Calculations on YCo2Ge2 (Fmmm) with r2SCAN meta-GGA yield an electronic DOS in a window of about ±0.4 eV centered on the Fermi energy of 0.605 states/eV per atom.
With r2SCAN meta-GGA, we obtain for Be3ZnSeTe3 (R3m) a length of lattice vector a of 4.003 Å, a lattice parameter c of 39.31 Å, a volumetric mass density of 5.060 g/cm3 and an average nearest-neighbor distance of 2.398 Å.
Calculations on Mn₂N (P6₃/mmc) (P = 6 GPa) with HSE06 hybrid DFT yield a calculated energy gap of 0.00 eV.
Calculations on Ag₂SbS₃ (Imm2) with DFT (PBEsol) yield a wavenumber of the lowest-lying optical phonon at the Brillouin zone centre (negative if imaginary) of 34.63 cm-1.